DFT (PBEsol) run on Fe3NiN (Pm-3m), at 6 GPa (remark: doubtful) finished: density of states at the Fermi level = 1.317 states/eV per atom
DFT (PBE) run on Ge₃S₂Te (P3̄m1, no. 164) finished: volume = 22.3 Å³ per atom
rSCAN run on GaScYN₃ (Imm2, no. 44) finished: hole mass (harmonic mean over directions) = 0.498 m_e
WC run on Cd₃AgRu₃Co (P4mm, no. 99) (remark: doubtful) finished: volume = 15.7 Å³ per atom